formula & symmetry & theory & electron band mass [m0] \\
\hline
Ca₆Te₅Se & C2/m & r²SCAN+rVV10 & 0.37 \\
C₆H₁₆Cl₂GeP₂ & C2/c & r²SCAN+rVV10 & 1.60 \\